DFT results

r²SCAN gives a neutral cobalt self-interstitial in FeCoNi4S8 [I-4m2] (28-atom cell) a DOS within ~0.4 eV of EF of 0.506 states/eV per atom.
r2SCAN+D3(BJ)-ATM gives a neutral gallium-on-germanium antisite (5-fold site) in Ba2AgGa4Ge3 [P-4m2] (30-atom cell) a DOS within ~0.4 eV of EF of 0.316 states/eV per atom.
r2SCAN+rVV10 predicts that a nickel-for-rhodium substitution (next to 8 Rh and 4 Ru) in Ru4Rh5 [I4/mmm] (1 in 15) has a DOS within ~0.4 eV of EF of 0.966 states/eV per atom.
r²SCAN gives Sr4FePtO8 [Cmmm] a DOS within ~0.4 eV of EF of 0.293 states/eV per atom, a spin polarization around the Fermi energy of 0.30 % and a largest local magnetic moment (spin contribution) of 3.388 μB.